Calculated properties

At the HISS level, the point defect Ba(Hf) in monoclinic HfO2 (P21/c) (net spin 0 μB at charge 0 and 1 μB at charge -1) (remark: a lower electronic state was found; one charge is never the lowest (negative U); such values missed their lab check) shows a relaxation energy (charge 0, from the geometry of charge -1) of 2.81 eV, a Huang Rhys factor (charge 0, from the geometry of charge -1) of 54, an effective phonon energy (charge 0, along the 0/-1 configuration coordinate) of 50 meV, a relaxation energy (charge -1, from the geometry of charge 0) of 4.42 eV, a Huang Rhys factor (charge -1, from the geometry of charge 0) of 130 and an effective phonon energy (charge -1, along the 0/-1 configuration coordinate) of 32 meV.